crystal	symmetry	case	functional	result	experiment
Ti	Fm-3m	(111) surface, 19.0 Å film	GGA-PBEsol	work function 4.55 eV	Ti (P63/mmc): work function 4.33 eV (clean surface in vacuum)
MgZnO$_2$	#8	lithium incorporated on the magnesium sublattice, 25% Li-doped, under -2% (10$\bar{1}$0) epitaxial strain	GGA-PBE	lattice constant a 5.776 Å; lattice constant b 3.234 Å; lattice constant c 5.103 Å; mean distance from the doped site to its 4 nearest neighbours 1.993 Å; change in volume per atom -0.956 %	-